Simulation summary

| crystal | case | functional | remark | result |
|---|---|---|---|---|
| a bilayer of α-In2Se3 (fourfold side up) on α-In2Se3 (fourfold side down) in AbBcA BaCcB stacking | at -1% biaxial strain, sites lettered from the bottom, anions in capitals | HSE06 on r2SCAN+rVV10 geometries | not checked against measurements; a layer's own planes slip at some shifts, so it may keep its form only by symmetry | E$_{VBM}$ − E$_{vac}$(top) at 0.26 of the way from Γ to M -5.420 eV; wavefunction weight on layer 1 from the bottom at the valence band edge E$_v$ 54 %; wavefunction weight on layer 2 from the bottom at the valence band edge E$_v$ 46 %; conduction band edge at Γ with respect to the vacuum level above the slab -4.018 eV; layer 1 character of the conduction-band minimum (bottom layer = 1) 49 %; layer 2 character of the conduction-band minimum (bottom layer = 1) 51 % |
| 4-layer MoS$_2$ with AbA CaC AcA CbC stacking | site letters run upward through the stack, cations lowercase and anions uppercase | optB86b-vdW | not checked against measurements | vacuum-aligned VBM (upper-side vacuum) -5.577 eV; CBM energy referenced to the top-surface vacuum level -4.559 eV |